{"compound": "PtNiAl2", "space_group": "Pmn21, No. 31", "method": "SevenNet-0 (machine-learned potential)", "cell volume per atom [Å³/atom]": 14.0}
{"compound": "TiSiO4 (010) surface", "space_group": "Cmmm, No. 65", "system": "thickness t = 9.6 Å", "method": "PBEsol+U", "remark": "doubtful: it includes the strain energy of another functional's geometry", "surface energy γ [J m⁻²]": 1.30}
{"compound": "YVRu2 (110) surface", "space_group": "P4/mmm, No. 123", "system": "thickness t = 6.5 Å", "method": "GGA-PBEsol", "vacuum work function [eV]": 3.71}
{"compound": "SrCoNiAs2", "space_group": "I-4m2, No. 119", "method": "SevenNet-l3i5 (machine-learned potential)", "c44 [GPa]": 27.47}
{"compound": "Ge3Si", "space_group": "P3m1", "system": "(11-20) surface, 5.9 Å film, hydrogen-capped", "method": "GGA-PBEsol", "EA [eV]": 3.07}
{"compound": "InGaPSb (11-20) surface", "space_group": "R3m, No. 160", "system": "thickness t = 8.5 Å", "method": "HSE06+D3(BJ)", "calculated energy band gap [eV]": 1.58}
{"compound": "MgHgS2", "space_group": "P-4m2, No. 115", "system": "V_{S}^{×} center, simulation box of 32 atoms", "method": "GGA-PBE", "average outward breathing displacement of the defect's nearest neighbours [Å]": -0.172, "maximum host-atom displacement [Å]": 0.739}
{"compound": "BaS2", "space_group": "C2/c", "system": "neutral O interstitial, 24-atom cell", "method": "r²SCAN", "maximum host-atom displacement [Å]": 0.342}
{"compound": "InAlSb2", "space_group": "R3m, No. 160", "method": "GGA-PBEsol", "cell parameter a [Å]": 4.480, "cell parameter along the c axis [Å]": 21.94}
{"compound": "TaW3CN3", "space_group": "P3m1, No. 156", "method": "PET-OMat-S (machine-learned potential)", "c44 [GPa]": 215.3, "maximum phonon frequency at Γ (simulation cell) [cm⁻¹]": 670.7}
{"compound": "NbRu2Al (110) surface", "space_group": "P4/mmm, No. 123", "system": "thickness t = 8.8 Å", "method": "GGA-PBE", "mean nearest-neighbour (NN) spacing [Å]": 2.604, "separation of the film's two opposite outermost atomic planes [Å]": 6.738, "shortest interatomic distance d_min [Å]": 2.542}
{"compound": "Mg2AgCuAs2", "space_group": "P-4m2", "system": "Ge substituting for As, 1 in 8", "method": "PET-OMat-S (machine-learned potential)", "energy of substitution [eV]": 0.55}